Calculated properties

Compound	Space group	System	Functional	Result
Sr3Cr2O8	R-3m	-	mBEEF	density of states within about 0.4 eV of the Fermi level 0.382 states/eV per atom; spin polarisation near the Fermi level 100 %; largest spin moment on one atom 1.021 μB
SbSiTe3	No. 1	-	OFR2	density of states within about 0.4 eV of the Fermi level 0.383 states/eV per atom
Co3Ni2Pt	No. 141	under biaxial strain of -1.2% in the (001) plane	r2SCAN	density of states within about 0.4 eV of the Fermi level 0.854 states/eV per atom; spin polarisation near the Fermi level -70.62 %; largest spin moment on one atom 1.960 μB
CMn2	No. 12	up-down-up-down spin configuration	HSE06	density of states within about 0.4 eV of the Fermi level 0.322 states/eV per atom; spin polarisation near the Fermi level 7.25 %; largest spin moment on one atom 2.829 μB
S5TaTe3W3	No. 6	-	rev-vdW-DF2	density of states within about 0.4 eV of the Fermi level 0.350 states/eV per atom
Au4ScSr2YZn4	No. 12	-	r2SCAN+rVV10+SOC	density of states within about 0.4 eV of the Fermi level 0.611 states/eV per atom
Fe13Ge3	No. 221	-	mBEEF	density of states within about 0.4 eV of the Fermi level 0.681 states/eV per atom; spin polarisation near the Fermi level -45.34 %; largest spin moment on one atom 2.755 μB
FeLaN2	No. 152	-	r2SCAN	density of states within about 0.4 eV of the Fermi level 0.555 states/eV per atom; spin polarisation near the Fermi level -25.47 %; largest spin moment on one atom 2.474 μB
ordered Ta0.5Nb0.5Co2	No. 186	spin-unpolarized	WC	density of states within about 0.4 eV of the Fermi level 1.454 states/eV per atom
Ni3GeSi2	Pmm2	-	r2SCAN	density of states within about 0.4 eV of the Fermi level 0.283 states/eV per atom
P2Pt10TiZr	No. 139	lattice fixed to that of TiAlPt10P2	optPBE-vdW	density of states within about 0.4 eV of the Fermi level 0.512 states/eV per atom
WCo2Pt	I-4m2	no spin	OFR2	density of states within about 0.4 eV of the Fermi level 1.214 states/eV per atom